First-principles data

According to r²SCAN+rVV10, the reaction Mg-O + HF → Mg-F + H-O of one molecule with one Mg-O bond in CaMgSi2O6 in the amorphous state (at one 1.92 Å bond picked for a low transition state, with the attacked Mg bonded to 5 O, and the leaving O to 1 Si, 1 Mg and 1 Ca at angles of 119° and 131° to the bond, in the product) (remark: a learned potential made the glass; other bonds change too; the molecule falls apart with no barrier; the attacked bond doesn't fully break) has an attacked-Mg Bader charge of 1.70 e, an atoms-in-molecules (AIM) net charge of the leaving oxygen of -1.53 e, an AIM charge on the fluorine atom from the reactant molecule of -0.86 e and a net Bader charge on the transferring H of 0.69 e.